Q: What does PBEsol give for N interstitial at the 1/2⟨111⟩ screw dislocation in niobium (Nb) (#229) (dislocation with b = 1/2⟨111⟩ lying along ⟨111⟩, defect–image distance 8.5 Å along the line)?
A: The distance between N and its closest neighboring atom at the core is 2.06 Å, the Löwdin atomic charge of N at the dislocation core is -0.60 e, the separation between the most favourable binding site and the centre of the dislocation core is 3.7 Å and the ΔV/V (Voronoi) of its most favorable site in the clean core is 1.1 %.